Calculated properties

compound	space group	case	theory	result	expt.
Nb3Rh	Pm-3n	-	GGA-PBEsol	Poisson's ratio (Hill average) 0.316; longitudinal speed of sound in a polycrystal 6.002 km/s; transverse speed of sound in a polycrystal 3.113 km/s; elastic Debye temperature 406.5 K	-
SrGeS$_{3}$	Pm$\bar{3}$m	-	GGA-PBEsol	Poisson's ratio (Hill average) 0.299; longitudinal speed of sound in a polycrystal 5.280 km/s; transverse speed of sound in a polycrystal 2.828 km/s; elastic Debye temperature 338.8 K	-
lithium hafnium rhodium germanide (LiHfRhGe)	F$\bar{4}$3m	-	DFT-LDA	Poisson's ratio (Hill average) 0.301; longitudinal speed of sound in a polycrystal 5.037 km/s; transverse speed of sound in a polycrystal 2.686 km/s; elastic Debye temperature 368.4 K	-
SrAuS2	R-3m, #166	-	MACE-MPA-0 (machine-learned potential)	Poisson's ratio (Hill average) 0.343; longitudinal speed of sound in a polycrystal 2.522 km/s; transverse speed of sound in a polycrystal 1.234 km/s; elastic Debye temperature 126.1 K	-
Ba$_{2}$CdSeO$_{6}$	Fm$\bar{3}$m	-	r²SCAN	Poisson's ratio (Hill average) 0.279; longitudinal speed of sound in a polycrystal 5.690 km/s; transverse speed of sound in a polycrystal 3.152 km/s; elastic Debye temperature 436.8 K	-
antifluorite Li2Te	Fm-3m	-	r²SCAN	Poisson's ratio (Hill average) 0.205; longitudinal speed of sound in a polycrystal 3.959 km/s; transverse speed of sound in a polycrystal 2.413 km/s; elastic Debye temperature 277.9 K	-
HfMnCoSn	F-43m	-	r²SCAN	Poisson's ratio (Hill average) 0.245; longitudinal speed of sound in a polycrystal 5.421 km/s; transverse speed of sound in a polycrystal 3.148 km/s; elastic Debye temperature 423.0 K	-
intermetallic TaRuCoCu	Pmmm	-	GGA-PBEsol	Poisson's ratio (Hill average) 0.308; longitudinal speed of sound in a polycrystal 5.543 km/s; transverse speed of sound in a polycrystal 2.921 km/s; elastic Debye temperature 414.4 K	-
spinel cadmium aluminum oxide	-	at 4 GPa	WC	Poisson's ratio (Hill average) 0.354; longitudinal speed of sound in a polycrystal 7.396 km/s; transverse speed of sound in a polycrystal 3.516 km/s; elastic Debye temperature 538.8 K	-
Sr2LuFeO6	Fm-3m	-	r²SCAN	Poisson's ratio (Hill average) 0.277; longitudinal speed of sound in a polycrystal 6.451 km/s; transverse speed of sound in a polycrystal 3.581 km/s; elastic Debye temperature 509.2 K	-
molybdenum iridium nitride (Mo$_{3}$IrN)	Pm$\bar{3}$m	-	r²SCAN	Poisson's ratio (Hill average) 0.276; longitudinal speed of sound in a polycrystal 6.663 km/s; transverse speed of sound in a polycrystal 3.706 km/s; elastic Debye temperature 516.2 K	-
intermetallic GaFe	Pm$\bar{3}$m	-	GGA-PBEsol	Poisson's ratio (Hill average) 0.302; longitudinal speed of sound in a polycrystal 5.973 km/s; transverse speed of sound in a polycrystal 3.181 km/s; elastic Debye temperature 467.0 K	-
B1 indium monoarsenide	-	-	DFT-LDA	Poisson's ratio (Hill average) 0.319; longitudinal speed of sound in a polycrystal 4.077 km/s; transverse speed of sound in a polycrystal 2.103 km/s; elastic Debye temperature 249.6 K	InAs (F-43m): Poisson's ratio = 0.3, longitudinal speed of sound = 4.35 km/s, transverse speed of sound = 2.35 km/s; InAs (sphalerite, F-43m): Debye temperature = 262 K (0 K)
tungsten titanium chromium carbide (WTiCrC$_{3}$)	P$\bar{6}$m2	P-6m2 order with 14% unlike pairs	GGA-PBEsol	Poisson's ratio (Hill average) 0.273; longitudinal speed of sound in a polycrystal 7.721 km/s; transverse speed of sound in a polycrystal 4.315 km/s; elastic Debye temperature 672.6 K	-
Sc$_{4}$Po$_{3}$Te	Pm$\bar{3}$m	-	r²SCAN	Poisson's ratio (Hill average) 0.320; longitudinal speed of sound in a polycrystal 3.616 km/s; transverse speed of sound in a polycrystal 1.862 km/s; elastic Debye temperature 206.0 K	-
intermetallic SrTiIrAl	F$\bar{4}$3m	-	vdW-DF-cx	Poisson's ratio (Hill average) 0.454	-